| Crystal | Symmetry | System | Functional | Remark | Work function [eV] |
|---|---|---|---|---|---|
| Al₂Ag₅ | #166 | (101̄1) facet, film thickness 10.0 Å | vdW-DF-C09 | doubtful: the cells may differ in a second way, such as a distortion that only some of them made, so their differences needn't come from the stated change | 4.28 |
| InAgAu₂Y₃Mg₂ | #38 | (1 1 0) facet, film thickness 3.8 Å | optPBE-vdW | - | 3.47 |
| WMo2Ge6 | Immm | (010) surface, 8.2 Å film | r²SCAN+SOC | - | 4.54 |
| CoTaTe₅ | #63 | atomically thin sheet, 1L | rVV10 | - | 4.99 |